Simulation summary

InGaZnO$_4$ quenched into the amorphous state at 3 K ps⁻¹, O atom (of a hydroxyl; neighbours Ga at 1.95 Å (which has 5 O), In at 2.14 Å (6 O); H at 0.982 Å; 0.98 Å from the defect) at interstitial H (charge +1; as a hydroxyl; nearest metals Ga at 2.3 Å, Ga at 2.7 Å, In at 2.8 Å, Zn at 2.9 Å and In at 3.0 Å); LAK on r2SCAN geometries (remark: such values missed their lab check; a learned potential made the glass; includes a lasting rearrangement of the glass; the sign means little, as η is near 1); nuclear quadrupole coupling constant C_Q of ¹⁷O -5.77 MHz; EFG tensor asymmetry 0.90